According to GGA-PBEsol, the Ni3Sn4 (001) surface in C2/m (thickness t = 10.0 Å) has an average nearest-neighbor distance ⟨dNN⟩ of 2.537 Å, a distance between the top and bottom atomic planes of the slab of 8.120 Å and a minimum atomic pair distance r_min of 2.465 Å.